Simulation summary

| formula | system | functional | remark | ν̃_harm [1/cm] |
|---|---|---|---|---|
| bare Mo(110) surface | band of the rock of CH3 bonded to N (mixed with the antisymmetric N-C stretch of CH3 bonded to N; the 4th highest in wavenumber of 4 such; one mode per cell) at the reacting site before the step NMe2* → MeN=CH2* + H* (earlier: NMe2 is adsorbed alone), 1.1 nm² cell | GGA-PBEsol | such values missed their lab check in r2SCAN+rVV10 | 992 |